First-principles data

cubic InP in F4̄3m, P vacancy defect paired with a Si substitutional on In, charge 0, Cs symmetry, local vibrational mode: the 6th highest of 6, in a phonon gap by r2SCAN meta-GGA -> displacement angle θ relative to ⟨110⟩ (defect Si) 2 °
sphalerite (ZnS), S-on-Zn antisite, charge +1, Cs but nearly C2v symmetry, local vibrational mode: the 2nd highest of 3, an asymmetric S-S-S stretch by r2SCAN meta-GGA (remark: may lie within the host's longitudinal optical band) -> displacement angle θ relative to ⟨110⟩ (defect S) 2 °